tetragonal As2Li2Si [#122] was studied in an independent-particle absorption spectrum (r2SCAN+rVV10, shifted to HSE06's gap), where its optical absorption edge taken at α = 1 μm⁻¹ equals 2.55 eV, its electronic contribution to the relative permittivity at the independent-particle level equals 8.83, its polarization anisotropy of the absorption onset equals 0.17 eV and its calculated energy of the absorption threshold above the fundamental gap equals 0.64 eV.

Within HSE06 hybrid DFT, CaCS3 [R-3c] (remark: without LO-TO splitting) is found to have a top zone-centre optical mode of 949 cm⁻¹.

Ti2Mo3Si3 [Fmm2] was studied in r2SCAN+rVV10, where its magnetic moment equals 0.0 Bohr magnetons per atom.

Within r2SCAN meta-GGA, orthorhombic Ba4Ti3O10 (barium titanium oxide) [#42] is found to have a volume per atom of 14 Å3/atom.

monoclinic GeS4Sr2 [#11] was studied in r2SCAN+rVV10, where its calculated VBM–CBM gap equals 2.8 eV.

monoclinic mercury(II) molybdate (HgMoO4) [#15] was studied in r2SCAN, averaged at 300 K, where its direction-averaged hole mass equals 1.62 m0.

Within DFT (PBEsol), zirconium thallium carbide MAX phase is found to have a ρph(300 K) along the most conductive axis of 10.11 μΩ-cm, a ρ_max/ρ_min over crystal directions of 5.97, a phonon-limited electrical resistivity at 77 K from the Ziman formula of 1.97 μΩ-cm, a phonon-limited TCR at 300 K of 0.39 % per K, a Drude scattering time τ at 300 K of 24.3 fs and a DFT-PBEsol intraband plasma frequency of 3.79 eV.

monoclinic AgHgAuS2 (silver mercury gold sulfide) [#11] was studied in r2SCAN+rVV10, where its enthalpy of formation equals -0.1 eV atom⁻¹.

Ba3PbS4 [I4/mmm] was studied in HSE06 hybrid DFT, where its calculated VBM–CBM gap equals 2.6 eV.

rhombohedral silver indium selenide (AgInSe2) [#166] was studied in DFT (PBEsol), where its superconducting coherence length in the clean limit equals 86 nm, its twice the first moment of the Eliashberg function α²F(ω) equals 95 meV², its superconducting gap anisotropy on the Fermi surface equals 82 %, its London magnetic penetration depth of the defect-free crystal equals 81 nm and its electron-phonon-coupling-weighted log-average phonon energy equals 9.1 meV.

orthorhombic Cl2HgLi2O [#36] was studied in r2SCAN+rVV10 (remark: without LO-TO splitting), where its top zone-centre optical mode equals 610 cm⁻¹.

Within r2SCAN meta-GGA, anatase-type zirconia is found to have a conduction-band effective mass of 0.67 m0.